compound	symmetry	method	ΔE_f [eV/atom]
CoGe2NiSi4	Pm	MACE-MPA-0 (machine-learned potential)	-0.10